Computed values

DFT-PBEsol predicts that monoclinic Ga₅In₂As₂Sb₅ in No. 8 (-1% biaxial strain in the (100) plane) has a lattice constant a of 18.84 Å, a lattice constant b of 4.273 Å, a cell length c of 10.47 Å, a mass density of 5.666 g/cc, an average nearest-neighbor distance ⟨dNN⟩ of 2.574 Å and a shortest Ga–neighbor distance in the first coordination shell of 2.458 Å.

DFT-PBEsol predicts that monoclinic Ti₂Sc₂O₇ in No. 12 (-0.75% uniaxial strain along [100]) has a lattice constant a of 6.296 Å, a lattice constant b of 8.917 Å, a cell length c of 5.175 Å, a mass density of 3.458 g/cc, an average nearest-neighbor distance ⟨dNN⟩ of 1.871 Å and a shortest Sc–neighbor distance in the first coordination shell of 2.040 Å.